PtNi3Si2 in P-6m2 was studied in MS0, where its calculated band gap equals 0.00 eV. Within HSEsol, monoclinic BaCaO6Ti2 in Cm (on the lattice of BaSrTi2O6) is found to have a calculated band gap of 3.57 eV. trigonal Se in P3121 (+1.5% uniaxial strain along [11-20]) was studied in vdW-DF2, where its calculated band gap equals 0.67 eV. In experiments on unstrained Se (grey (trigonal), P3121), the band gap is 1.8 eV. FePt6Ni in P4/mmm (+1.5% biaxial strain in the (001) plane) was studied in DFT (PBEsol), where its calculated band gap equals 0.00 eV. Within r2SCAN meta-GGA, monoclinic arsenic monoselenide in C2/c (at 4.5 GPa) is found to have a calculated band gap of 0.73 eV. Experiment gives AsSe (amorphous) at ambient pressure an optical gap of 1.55 eV (298 K, photon energy where absorption coefficient is about 8 cm-1, optical transmission). Within OFR2, rhombohedral AlAsIn5P7 in R3m is found to have a calculated band gap of 0.00 eV. Within HSE06 hybrid DFT, orthorhombic As3Co2Fe2PPd4 in Fmm2 (+3.6% shear strain between [010] and [001]) is found to have a calculated band gap of 0.00 eV. Within evGW@r2SCAN, cubic C2N4Si in Pn-3m (+2.4% biaxial strain in the (111) plane) is found to have a calculated band gap of 7.33 eV. Pd2Si in P-62m (-2% biaxial strain in the (11-20) plane) was studied in HSE06 hybrid DFT, where its calculated band gap equals 0.00 eV. When unstrained Pd2Si (P-62m) is measured, the band gap is 0 eV (a metal, no gap). Within RS-DDH, C7H5I2NO2 in P-1 is found to have a calculated band gap of 4.53 eV. monoclinic Cl2O2Pb2Zn in C2/m (on the lattice of Sn2ZnO2Cl2) was studied in DFT-LDA, where its calculated band gap equals 2.41 eV. orthorhombic C13H6F3I2N in P212121 was studied in B1WC, where its calculated band gap equals 3.38 eV. orthorhombic CoMoTi3V3 in Fmmm was studied in DFT-LDA, where its calculated band gap equals 0.00 eV. Within DFT (PBEsol), NbNi5 in F-43m (at 1.5 GPa) is found to have a calculated band gap of 0.00 eV. monoclinic Mg3N4PbSr in Cm (+3% uniaxial strain along [001], other dimensions held) was studied in HSE06 hybrid DFT, where its calculated band gap equals 1.25 eV. Lu2O3 in P-3m1 (on the lattice of Tb2O3) was studied in HSE06 hybrid DFT, where its calculated band gap equals 5.19 eV. Experiment gives unstrained Lu2O3 (cubic, Ia-3) a band gap of 5.8 eV. tetragonal CaIn7Ir2 in I4/mmm was studied in HSE06 hybrid DFT, where its calculated band gap equals 0.00 eV. monoclinic Ag2HgS3SeSn in Pc was studied in HSE06 hybrid DFT, where its calculated band gap equals 0.00 eV. Within HSE06+D3(BJ), Sn3SeS3Te2 in P3m1 is found to have a calculated band gap of 0.00 eV. monoclinic Ca3CuRh in P21/m (+1.6% biaxial strain in the (100) plane, other dimensions held) was studied in r2SCAN meta-GGA, where its calculated band gap equals 0.00 eV. Within HSE06 hybrid DFT, monoclinic O2SSc6Zr3 in C2/m (+6.75% shear strain between [001] and [010]) is found to have a calculated band gap of 0.00 eV. Within HSE06 hybrid DFT, Ag2SnSiTe4 in P1 is found to have a calculated band gap of 0.40 eV. tetragonal Al3CrSc2Ti2 in I-4m2 was studied in r2SCAN meta-GGA, where its calculated band gap equals 0.00 eV. tetragonal Fe6Ni2PdPt in P4mm was studied in HSE06 hybrid DFT, where its calculated band gap equals 0.00 eV.